DFT results

BSb, free-standing 2D crystal by WC => calculated band gap Eg 0.42 eV
NbTi3O8 (space group #10), +3% shear strain between [010] and [001] by PBE (remark: doubtful) => DOS within ~0.4 eV of EF 0.343 states/eV per atom
LuNiP (space group F-43m) by LDA => hole eff. mass (directional harmonic avg.) 0.235 mₑ
GeBi2Se2Te2 (space group #119) by PBE => volume 31.7 Å^3/atom
pyrite-type ZnSe2 by PBEsol => Voigt–Reuss–Hill shear modulus 30.11 GPa, aggregate Young's modulus Y (VRH) 78.73 GPa, elastic tensor component C11 95.59 GPa, elastic tensor component C12 54.47 GPa, elastic tensor component C44 38.88 GPa
Sr3CaV2O9 (space group #190) by r2SCAN => net magnetization 0.00 μB per atom
GaAl3O6 (space group #146) by r2SCAN => conduction-band effective mass 0.39 mₑ
TaNb (space group #65) by PBE => volume 18.2 Å^3/atom
SnGe3Se3Te (space group #6), -1.5% biaxial strain in the (001) plane by rev-vdW-DF2 => volume 25.3 Å^3/atom
ReMn2Si (space group #225) by PET-OMat-S (machine-learned potential) => polycrystalline longitudinal sound velocity 5.851 km s⁻¹, transverse elastic wave velocity in the polycrystal 2.755 km s⁻¹, Debye temperature ΘD from the average sound velocity 404.2 K
L12 Pt3Al, +3% uniaxial strain along [110], other dimensions held by PBEsol => calculated band gap Eg 0.00 eV
FeCoSb2O8 (space group Imm2) by PBE+U => largest local magnetic moment (spin contribution) 4.290 μB